Computed values

PW6B95-D3(BJ)//ωB97X-D3(BJ) run on gas-phase reaction SiCl3(CH2CH2CH3) + SiF(OSiH3)3 → SiFCl2(CH2CH2CH3) + SiCl(OSiH3)3, second reactant: a molecular model of a fluoride; surface modeled: silica (remark: not checked against measurements) finished: Δ‡H at 298 K (singlet PES, referenced to separated reactants) = 152.7 kJ/mol
PW6B95-D3(BJ)//ωB97X-D3(BJ) run on bimolecular gas-phase addition step NH3 + WO2Cl2 → WO(NH2)(OH)Cl2 (remark: not checked against measurements) finished: Δ‡H at 298 K (singlet PES, referenced to separated reactants) = 70.0 kJ/mol
r2SCAN-D4//ωB97X-D3(BJ) run on gas-phase reaction Hf(CH3O)3Cp + cyclo[CH2SiH2CH2SiH2] → Hf(CH2SiH2CH2SiH2OCH3)(CH3O)2Cp, second reactant: a molecular model of a carbosilane ring of two Si; surface modeled: a low-k organosilicate (remark: not checked against measurements) finished: Δ‡H at 298 K (singlet PES, referenced to separated reactants) = 43.5 kJ/mol
r2SCAN-D4//PBE0-D3(BJ) run on gas-phase reaction Bi(OiPr)3 + H2O → Bi(OH)(OiPr)2 + iPrOH (remark: not checked against measurements; the saddle lies below the separated products; the barrier from the reactants' complex may be much higher) finished: one-step barrier height in enthalpy at 298 K with respect to the free reactants = 1.8 kJ/mol
r2SCAN-D4//ωB97X-D3(BJ) run on gas-phase silylation reaction ZrF4 + Si2H6 → Zr(SiH3)F3 + SiH3F (remark: not checked against measurements) finished: Δ‡H at 298 K (singlet PES, referenced to separated reactants) = 128.5 kJ/mol
r2SCAN-D4//ωB97X-D3(BJ) run on gas-phase reaction MoOF4 + Si(OH)(CH3)(OSiH3)2 → Mo(OSi(CH3)(OSiH3)2)(OH)F4, second reactant: a molecular model of a silanol beside a methyl; surface modeled: a low-k organosilicate (remark: not checked against measurements) finished: Δ‡H at 298 K (singlet PES, referenced to separated reactants) = 55.2 kJ/mol
PW6B95-D3(BJ)//ωB97X-D3(BJ) run on gas-phase oxidative addition MoCp2 + CH3OH → MoH(CH3O)Cp2 (remark: the same calculation in ωB97M-V missed its lab check on activation energies) finished: Δ‡H at 298 K (singlet PES, referenced to separated reactants) = 39.5 kJ/mol
PBE0-D3(BJ) run on the gas-phase reaction MoO2Br2 + NH3 → MoO2Br(NH2) + HBr (remark: not checked against measurements; the barrier from the reactants' complex may be much higher) finished: one-step barrier height in enthalpy at 298 K with respect to the free reactants = 64.2 kJ/mol, activation entropy ΔS‡ at 298 K and 1 bar, elementary step, referenced to the isolated reactants = -138 J/(mol K)
CCSD(T)//PBE0-D3(BJ) run on gas-phase reaction BiH2(OMe) → BiH + MeOH (remark: not checked against measurements; the products need a change of spin) finished: enthalpy of activation at 298 K (one step) = 146.4 kJ/mol
PW6B95-D3(BJ)//ωB97X-D3(BJ) run on gas-phase reaction RuO4 + Si(NH2)(OSiH3)3 → RuO3(NHSi(OSiH3)3)(OH), second reactant: a molecular model of an amino group on oxide; surface modeled: silicon oxynitride (remark: not checked against measurements; spin-contaminated; part of the path wasn't followed, so the barrier may be higher) finished: Δ‡H at 298 K (singlet PES, referenced to separated reactants) = 121.1 kJ/mol
ωB97M-V//ωB97X-D3(BJ) run on gas-phase reaction WF6 + SiH3OH → W(OSiH3)F5 + HF, second reactant: a molecular model of a lone silanol, in its smallest model; surface modeled: silica (remark: not checked against measurements) finished: Δ‡H at 298 K (singlet PES, referenced to separated reactants) = 54.9 kJ/mol
CCSD(T)//PBE0-D3(BJ) run on gas-phase reaction CH3CH(OH)CH2NCH2 → CH3CHCHNCH2 + H2O (remark: the same calculation in ωB97M-V missed its lab check on main-group barriers) finished: activation enthalpy at 298 K (one step) = 266.2 kJ/mol
ωB97M-V//PBE0-D3(BJ) run on gas-phase reaction Al(iPr-amd)(CH3)2 → Al(CH3CH(CH3)NC(CH2)NCH(CH3)CH3)(CH3) + CH4, iPr-amd: N,N'-diisopropylacetamidinate (remark: this method missed its lab check on main-group barriers) finished: activation enthalpy at 298 K (one step) = 254.1 kJ/mol
ωB97M(2)//PBE0-D3(BJ) run on gas-phase reaction MgEt2 → MgHEt + C2H4 (remark: not checked against measurements) finished: enthalpy of activation at 298 K (one step) = 142.4 kJ/mol
CCSD(T)//PBE0-D3(BJ) run on the gas-phase reaction HfCl4 + HF → HfFCl3 + HCl (remark: not checked against measurements; the reactants first form a complex; the barrier from the reactants' complex may be much higher) finished: one-step barrier height in enthalpy at 298 K with respect to the free reactants = 4.7 kJ/mol
ωB97M-V//ωB97X-D3(BJ) run on the gas-phase reaction HfCl4 + SiF(OSiH3)3 → HfCl3F + SiCl(OSiH3)3, second reactant: a molecular model of a fluoride; surface modeled: silica (remark: not checked against measurements; another of the model's groups binds in the highest saddle, which may lie too low) finished: Δ‡H at 298 K (singlet PES, referenced to separated reactants) = 31.7 kJ/mol